Calculated properties

[PET-MAD-S 1.6 (machine-learned potential)] Ag3Br2I (space group I4/mmm, tetragonal): E_form = -0.48 eV/atom
[DFT (PBEsol)] B6PN5 (space group P31m, trigonal): empirically predicted hardness HV = 45.45 GPa, aggregate compressional wave velocity VP = 14.59 km/s, transverse elastic wave velocity in the polycrystal = 9.426 km/s, elastic Debye temperature θD = 1628 K
[DFT (r2SCAN)] ordered GaSe0.25S0.75 (space group Pm, monoclinic), neutral interstitial Ga (Ga(i)), supercell size: 32 atoms: net spin magnetisation per cell = 1 Bohr magnetons, maximum local spin moment = 0.161 Bohr magnetons
[vdW-DF-C09] NbP(110) surface (space group I41md, tetragonal), film 7.0 angstroms in thickness (remark: doubtful: it includes the strain energy of another functional's geometry): γ_surf = 2.71 J/m²
[DFT (PBEsol)] InAlPSb (space group P3m1, trigonal): V/N = 27.6 Å3/atom
[DFT (PBEsol)] phenacite-type Ge3N4(0001) surface, film 7.7 angstroms in thickness: γ_surf = 2.17 J/m²
[DFT (r2SCAN)] BN, isolated sheet: ionization energy = 6.04 eV
[DFT (PBEsol)] ordered Na0.5Li1.5S3 (space group Cm, monoclinic) (remark: doubtful: the cell and its end members may not have kept one structure): mixing enthalpy with respect to Cmc21 Na2S3 and Cmc21 Li2S3 = 3.722 meV per atom
[DFT (r2SCAN)] ordered Si0.5Ge0.5O2(110) surface (space group I41md, tetragonal), film 8.6 angstroms in thickness: theoretical smallest direct gap = 3.758 eV
[DFT (PBEsol)] ZrTiSe4 (space group Cmmm): ρ = 5.272 g/cm^3, average nearest-neighbour interatomic distance = 2.545 Å, length of lattice vector a = 8.870 Å, lattice parameter b = 8.946 Å, length of lattice vector c = 3.612 Å, average distance between Se and its 3 nearest neighbours = 2.585 Å
[HSE06@PBE] Cs2SnI6 (space group Fm-3m), (111) surface, 13.9 Å film: theoretical band gap Eg = 1.20 eV
[PET-MAD-S 1.6+D3(BJ) (machine-learned potential)] Ge3Hf2SiN8 (space group C2, monoclinic) (remark: doubtful: the cell and its end members may not have kept one structure): mixing enthalpy with respect to C2 Ge3Si3N8 and C2 Ge3Hf3N8 = 6.920 meV per atom
[DFT (r2SCAN)] TiTaGe2Si2 (space group F222), (110) surface, 8.5 Å film: average nearest-neighbour interatomic distance = 2.534 Å, film thickness t from the outermost nuclear positions = 7.694 Å, minimum interatomic distance = 2.492 Å
[DFT (r2SCAN)] ZrCl, S substituting for Cl in a sheet, 25% S (remark: doubtful): DOS within ~0.4 eV of EF = 0.305 states/eV per atom
[DFT (PBEsol)] NiSi (space group Pmmn, orthorhombic), neutral Ni vacancy (VNi), 32-atom simulation cell, Si-rich chemical potentials: energy of formation = 0.82 eV
[DFT-LDA] NbMoSe4 (space group Cm, monoclinic), isolated sheet, 2L: vacuum work function = 5.80 eV
[PBE+D3(BJ)] NbMo3S8 (space group Pmm2, orthorhombic), In dopant on a Mo site (InMo) (site 1 of 3), site fraction 1/6: length of lattice vector a = 3.260 Å, lattice parameter b = 11.85 Å, length of lattice vector c = 5.651 Å, average distance from the dopant site to its 6 nearest neighbors = 2.564 Å, lattice volume change on a per-atom basis = 3.856 %
[DFT (PBE)] Zr5ScVTe2 (space group Amm2, orthorhombic): DOS within ~0.4 eV of EF = 0.841 states/eV per atom
[PET-OMAD-S+D3(BJ) (machine-learned potential)] Hf3SeS5 (space group P31m, trigonal): lowest Γ-point phonon frequency excluding acoustic modes (imaginary reported as negative) = 65.07 1/cm
[hybrid DFT (HSE06)] Ba2S3(110) surface (space group I41md, tetragonal), film 6.5 angstroms in thickness: ionization energy = 4.58 eV
[WC] zinc-blende SiGe (space group F-43m), (110) surface, 6.0 Å film, hydrogen-capped (remark: doubtful: it includes the strain energy of another functional's geometry): surface energy referenced to the bulk and molecular H2 = 0.246 J/m²
[DFT (r2SCAN)] face-centered cubic Pd (remark: doubtful: the average over energy may be far from the value at the Fermi level itself, and can even change the other way): DOS within ~0.4 eV of EF = 1.568 states/eV per atom
[DFT (PBE)] L12 TiAl3: theoretical band gap Eg = 0.00 eV; vs expt.: TiAl3 (phase not stated): band gap = 0 eV (metallic, no gap)
[MEAM (force field)] PdNi4 (space group R-3m, rhombohedral): lowest Γ-point phonon frequency excluding acoustic modes (imaginary reported as negative) = 76.47 1/cm